First-principles data

DFT (PBEsol) gives Sr5EuMg2Ag4 (space group I4/mmm) a net spin moment of 0.61 μ_B/atom.

PBEsol+SOC predicts that ErPt5 (space group P6/mmm) has a net spin moment of 0.40 μ_B/atom.

HSE06 hybrid DFT predicts that BaSrLaRuO6 (space group R3) (+3% strain applied along the [11-20] axis) (remark: not the ground state) has a net spin moment of 0.30 μ_B/atom.

DFT-LDA predicts that MnNi4 (space group I4/m) has a net spin moment of 0.99 μ_B/atom. In the lab, Ni0.8Mn0.2 (alloy) shows a saturation moment per atom of 0.43 μB (96 K, at elevated temperature, not extrapolated to 0 K, magnetization).

DFT-LDA gives Fe4Ni5 (space group I4/mmm) a net spin moment of 1.50 μ_B/atom.

r2SCAN+rVV10 gives Zr4VWN6 (space group C2/m) (remark: not the ground state) a net spin moment of 0.20 μ_B/atom.

WC predicts that FeGa2Te4 (space group P-42m) (-2.4% strain applied along the [001] axis) (remark: not the ground state) has a net spin moment of 0.56 μ_B/atom.

LDA+SOC gives Ca3Mn2O5 (space group Immm) a net spin moment of 0.65 μ_B/atom.

SCAN gives ZrVSe3Te (space group P3m1) a net spin moment of 0.19 μ_B/atom.

HSE06 hybrid DFT gives Mg2YFe2 (space group I4/mmm) a net spin moment of 1.03 μ_B/atom.

TASK predicts that GdOBr (space group P4/nmm) has a net spin moment of 2.33 μ_B/atom.

r2SCAN+rVV10 gives SnGeMnTe4 (space group Cm) a net spin moment of 0.57 μ_B/atom.

optB88-vdW gives Ba2FeTaO6 (barium iron tantalate) (space group Fm-3m) (remark: not the ground state) a net spin moment of 0.50 μ_B/atom.

DFT-LDA predicts that MnAgAu2S4 (space group I-42m) has a net spin moment of 0.23 μ_B/atom.

DFT (PBEsol) gives TiNiIn (space group P63/mmc) (fixed TiPtIn cell) a net spin moment of 0.00 μ_B/atom.

HSE06 hybrid DFT gives Mo2ZrS3Te3 (space group P3m1) (fixed Hf2ZrS3Te3 cell) a net spin moment of 0.24 μ_B/atom.

HSE06 hybrid DFT gives AuCrS2 (space group R-3m) a net spin moment of 0.00 μ_B/atom.

rev-vdW-DF2 predicts that MnFeAl (space group Fmm2) has a net spin moment of 0.07 μ_B/atom.

HSE06 hybrid DFT gives Cu2CoCrO4 (space group C2/m) (+2.4% isotropic strain within the (001) plane) a net spin moment of 0.00 μ_B/atom.

HSE06 hybrid DFT predicts that FeSi (iron monosilicide) (space group P6/mmm) (fixed FeGe cell) has a net spin moment of 1.30 μ_B/atom. Experiment gives unstrained FeSi (phase not stated) a saturation moment per atom of 0.1 μB (5 K, disordered alloy, per Fe atom, magnetisation measurements).

r2SCAN meta-GGA predicts that Ca2Co3Au (space group R-3m) (+2% isotropic strain within the (10-10) plane) has a net spin moment of 0.67 μ_B/atom.

DFT (PBEsol) predicts that Mn6Mo2W (space group Fmmm) has a net spin moment of 0.78 μ_B/atom.

r2SCAN meta-GGA gives FeCo3Pt2 (space group P2/m) a net spin moment of 1.61 μ_B/atom.

r2SCAN+rVV10 gives CuSiO3 (space group Pmma) (-0.5% biaxial strain in the (001) plane) (remark: not the ground state) a net spin moment of 0.20 μ_B/atom.